Simulation summary

When the reaction Si-N + NH3 → Si-NH2 + H-N of one molecule with one Si-N bond in hydrogenated amorphous silicon carbon nitride (SiCN:H) with 39 at.% H (model composition Si36N22C28H54) (at one 1.77 Å bond picked as typical, with the attacked Si bonded to 1 N and 3 C, and the leaving N to 3 Si at angles of 113° and 119° to the bond, in the product) is calculated with r²SCAN+rVV10 (remark: the glass is a bond-switching model), the d(Si–N) between the attacked and leaving atoms is 3.36 Å, the r(Si_attacked–N_molecule) is 1.78 Å, the interatomic distance between the reacting molecule's N and the migrating H is 1.63 Å and the distance between the leaving N and the transferred H is 1.05 Å.